Computed values

crystal & symmetry & method & volume [Å3/atom] \\
\hline
Pb4SSe3 & Pmmm & HSE06 & 29 \\